Simulation summary

formula	space group	functional	result	lab value
TiBe	Cmcm	r2SCAN meta-GGA	formation energy -0.1 eV per atom	-
LaPd<sub>3</sub>Pb<sub>2</sub>	P6/mmm	r2SCAN meta-GGA	formation energy -0.4 eV per atom	-
Li<sub>4</sub>Zr<sub>2</sub>Br<sub>9</sub>Cl<sub>3</sub>	P1	r2SCAN meta-GGA	net magnetic moment 0.0 μB per atom	-
Cs3Au(N3)2	P4/nbm	r2SCAN+rVV10	volume 24 Å³ per atom	-
KAu<sub>5</sub>S<sub>4</sub>	I4/m	HSE06 hybrid DFT	calculated band gap 1.8 eV	-
FeF2	C2/m	r2SCAN+U	density 4.08 g/cm³; energy above competing phases 39 meV/atom	FeF2 (rutile, P42/mnm): density = 4.28 g/cm³
LiSrP	P6<sub>3</sub>/mmc	LAK	formation energy -1.1 eV per atom	-
CuH<sub>2</sub>F<sub>4</sub>	P2<sub>1</sub>/c	r2SCAN+rVV10	volume 9 Å³ per atom	-